DFT (r2SCAN) predicts that CuAgCdSnS4 (space group I-4) has a cell volume per atom of 22.8 Å³/atom. r²SCAN+D3(BJ)-ATM predicts that Sc4Rh4TeS3 (space group P-43m) has a mixing enthalpy with respect to F-43m ScRhTe and F-43m ScRhS of 40.68 meV per atom. DFT-PBEsol predicts that AlPOTe3 (space group P1) has an E_f of -0.55 eV atom⁻¹. SevenNet-l3i5+D3(BJ) (machine-learned potential) gives TaOBr2I (space group C2/m) an E_f of -1.53 eV atom⁻¹. hybrid DFT (HSE06) predicts that In2GaAlSb2P2 (space group P1) has a calculated bandgap of 1.33 eV. r²SCANh gives hexagonal diamond Si (space group P63/mmc) a calculated direct band gap of 1.837 eV. When Si (phase not stated) is measured, the smallest direct gap is 3.4 eV (4 K). hybrid DFT (HSE06) predicts that HfCu3S4 (space group I-42m) has a density of electronic states g(E) within roughly 0.2 eV on either side of the Fermi level of 0.665 states/eV per atom. G0W0+BSE predicts that KNaTiF6 (space group P312) (+2% (10-10) biaxial strain) has a ground-state direct-exciton binding energy of 4.280 eV, a spectral position of the lowest-energy bright exciton of 6.742 eV and a RI at 589 nm (incl. excitons) of 1.422. DFT-PBEsol predicts that In2MnCdF6 (space group Fm-3m) (remark: not the ground state) has an E_f of -1.93 eV atom⁻¹. DFT-PBEsol gives Na2TaNb5O16 (space group P1) (remark: doubtful: the cell isn't fully relaxed) a cell volume per atom of 12.2 Å³/atom. DFT-PBEsol predicts that YAgTe2 (space group P-421m) (remark: doubtful) has a mean electronic dielectric constant ε∞ of 12.11 and a directionally averaged long-wavelength refractive index of 3.480. HISS+SOC predicts that LaZr2Ni (space group P4/mmm) has a calculated bandgap of 0.00 eV.